Calculated properties

Task: estimate the LDA result for Sc₂Ru₃Co (R3̄m) (remark: without LO-TO splitting).
Answer: ω_max(Γ) 325 cm⁻¹

Task: estimate the MACE-MPA-0 (machine-learned potential) result for Pd₁₂AuSn₃ (P4/mmm) (remark: without LO-TO splitting).
Answer: ω_max(Γ) 186 cm⁻¹

Q: What does SevenNet-l3i5 (machine-learned potential) give for TiCrN (P4/nmm) (remark: without LO-TO splitting)?
A: The ω_max(Γ) is 614 cm⁻¹.

Q: What does PBEsol give for GeSn₅N₈ (F4̄3m) (remark: without LO-TO splitting)?
A: The ω_max(Γ) is 761 cm⁻¹.

Task: estimate the GFN1-xTB (tight binding) result for ZrNbSe4 (P2/m) (remark: doubtful: it relaxed to a cell whose proportions differ from the given one's by over 8%; without LO-TO splitting).
Answer: ω_max(Γ) 241 cm⁻¹

Task: estimate the PET-OMat-S (machine-learned potential) result for PtTa2O6 (P42/mnm) (remark: without LO-TO splitting).
Answer: ω_max(Γ) 838 cm⁻¹

Task: estimate the PBEsol result for K₂AgCl (Cmcm) (remark: without LO-TO splitting).
Answer: ω_max(Γ) 167 cm⁻¹

Task: estimate the PBEsol result for La₃Cu₂Zn₄ (C2/m) (remark: without LO-TO splitting).
Answer: ω_max(Γ) 179 cm⁻¹

Q: What does PBEsol give for LaPdAl (Pnma) (remark: without LO-TO splitting)?
A: The ω_max(Γ) is 266 cm⁻¹.

Q: What does PBEsol give for sodium chromate (R3̄) ((0001) biaxial strain, ε = +1%) (remark: without LO-TO splitting)?
A: The ω_max(Γ) is 956 cm⁻¹.

Task: estimate the SevenNet-0 (machine-learned potential) result for Ca2YRuO6 (C2/m) (remark: not the ground state; without LO-TO splitting).
Answer: ω_max(Γ) 697 cm⁻¹

Q: What does SevenNet-l3i5 (machine-learned potential) give for MgHg₃S₂Se₂ (R3̄m) (remark: without LO-TO splitting)?
A: The ω_max(Γ) is 224 cm⁻¹.